| Compound | Symmetry | Method | Mean interband ε2 from 800 to 2500 nm |
|---|---|---|---|
| RhPd2Al3 | P-3m1 | DFT (r2SCAN) | 13 |
| LaPt3Au9 | C2/m | DFT (r2SCAN) | 35 |
| La2Y3Ru2 | C2/m | DFT (r2SCAN) | 42 |
| SrRh2P4 | I4/mmm | DFT (r2SCAN) | 18 |
| Pd4Pt3 | C2/m | DFT (r2SCAN) | 70 |
| Mg5NbRh6 | Cmmm | DFT (r2SCAN) | 31 |
| Ti10ZnSb5 | I422 | DFT (r2SCAN) | 36 |
| Y3Zn3Si2 | Cmcm | DFT (r2SCAN) | 27 |
| Hf2Pd4Au3 | C2/m | DFT (r2SCAN) | 23 |
| Nb3PdAu | I4mm | DFT (r2SCAN) | 45 |
| Ba2Rh2Sn3 | C2/m | DFT (r2SCAN) | 21 |
| Ce2ONSe | P3m1 | DFT (r2SCAN) | 1.6 |